Mg2 S1 Se4 Zn3(010) surface (#8), thickness t = 4.0 Å by HSE => electron affinity 2.97 eV
β1-K₂UF₆ by GGA-PBEsol => energy of formation -3.26 eV/atom
WTiMo2Se7S (P1), middle pair by TM => density of states within about 0.4 eV of the Fermi level 0.349 states/eV per atom
Ca3LaAl8 (R3m), neutral Al vacancy (site 4 of 4), 48-atom cell by r²SCAN => mean outward shift of the defect site's first shell of neighbours 0.042 Å, largest shift of a host atom 0.072 Å
Cr2 Mn1(0001) surface (#164), thickness t = 12.2 Å by BLYP (remark: doubtful) => density of states within about 0.2 eV of the Fermi level 1.381 states/eV per atom
Al1 P1 Se3 (#12) by HSE06+D3(BJ) => computed widest gap near the Fermi level 1.399 eV, computed gap between filled and empty levels 1.399 eV
Cu2 Pt1(112̄0) surface (#164), thickness t = 5.3 Å by r2SCAN+SOC => work function 4.71 eV
Cr1 Cs2 F6(110) surface (#225), thickness t = 6.3 Å by PBEsol+SOC => net moment 0.22 μB/atom
Hf1 Rh1 Ru1 Zr1 (#216) by HISS+SOC (remark: doubtful) => mean Fermi velocity 4.686 10⁵ m/s
YInSe3 (R-3), neutral In interstitial, 30-atom cell, from the pure elements by MACE-MPA-0 (machine-learned potential) => defect formation energy 0.45 eV
Mn2FeCo, (11-20) film, about 7 Å thick, with Ni for the outermost Mn by DFT-LDA (remark: doubtful) => work function 4.21 eV
Ba1 Cr1 F6 In1 (#156), Zn_In defect, 1 out of 6 by r²SCAN => net spin moment of the cell 19 μB, largest spin moment on one atom 2.542 μB